At the r2SCAN+rVV10 level, an antiparallel bilayer of MgCl2 on GaS with its upper layer shifted 5/6 of the cell's long diagonal from AbbA AcB stacking (planes lettered upward from the bottom, anions in caps, common lattice by strain, AbbA BaC at slide fraction 1/3) (remark: not checked against measurements) shows a total energy relative to the AbbA BaC-stacked bilayer of 32.84 meV per unit cell, a van der Waals gap (distance between facing atomic planes) of 3.515 Å and an electrostatic potential of the top vacuum region relative to the bottom one of 55.5 mV.
According to HSE06 on r2SCAN geometries, interstitial Sn in amorphous HfO2 (q = +2, mean over supercells) (remark: not checked against measurements; a learned potential made the glass; a lower path may be missing; the glass settles at the lowest site, which raises the barrier) has an energy barrier to migrate 10 Å from the most stable site of 4.03 eV.
At the HSE06 on r2SCAN geometries level, an O atom (bonded to 3 Ga; 2.60 Å from the defect) at interstitial H (charge -1; as H on metal; nearest metals Zn at 1.7 Å, Ga at 1.7 Å, Ga at 3.2 Å, Ga at 3.3 Å and Ga at 3.4 Å) in non-crystalline Ga-Zn oxide of metal composition Ga:Zn = 2:1 (remark: such values missed their lab check; a learned potential made the glass; usually not the lowest form at this charge; includes a lasting rearrangement of the glass) shows a ¹⁷O NMR quadrupolar coupling parameter C_Q of 5.88 MHz.
According to DD-r2SCAN + one-dimensional multiphonon theory with HSE06 coupling, Zn on Ga's site next to a vacancy of Ga in wurtzite GaN [P63mc] (net spin 2 μB at charge -2 and 1 μB at charge -3, in a metastable form at charge -3) (remark: the pair isn't bound at some charges; such values missed their lab check badly, and real capture can be far faster) has a direct nonradiative multiphonon electron capture cross section at room temperature, initial charge state -2 of 3.2e-21 cm².